Q: What does r2SCAN ΔSCF on r2SCAN+rVV10 geometries give for a Ru atom (in HORu; bonded to O, and to 2 O of the surface) of the adsorbed product of the step O-Ru(EtCp)* + H2O + H2O → O-Ru(OH)* + EtCpH + H2O (earlier: Ru(EtCp)(dmpd) binds at O-H and loses dmpd as Hdmpd; dmpd = 2,4-dimethylpentadienyl) on OH-terminated α-cristobalite SiO2(101) bearing 4.9 single Si–OH groups per square nanometer (coverage = 0.61/nm2) (remark: not checked against measurements; the product may have lower forms; about the mean of a spin-split line; functionals disagree widely; less sure for a transition metal in a compound)?
A: The initial-state part of the Ru 3d5/2 shift (relative to Ru bonded to 10 C in gaseous Ru(EtCp)(dmpd)) is 2.72 eV.